Calculated properties

Task: estimate the hybrid DFT (HSE06) result for the neutral point defect He_i in GaAsS3Se (P1) (supercell size: 36 atoms).
Answer: calculated largest energy gap near the Fermi level 2.511 eV and calculated gap between the highest occupied and lowest unoccupied levels 2.511 eV

Q: What does r2SCAN+rVV10 give for SrYF5 (C2/c)?
A: The calculated largest energy gap near the Fermi level is 7.947 eV and the calculated gap between the highest occupied and lowest unoccupied levels is 7.947 eV.